DFT results

bond scission in a free WCl5(NCO) molecule to form WCl5 and NCO by PBE0-D3(BJ)//ωB97X-D3(BJ) (remark: not checked against measurements) → energy required to break the bond at T = 0 K 2.70 eV
w-ZnO:Ca with Ca at 25% of cation sites, (0001) film at -3% biaxial strain, one quasi-random Zn36Ca12O48 cell by r2SCAN+rVV10 (remark: not checked against measurements) → stiffened longitudinal acoustic velocity along c 6.40 km s⁻¹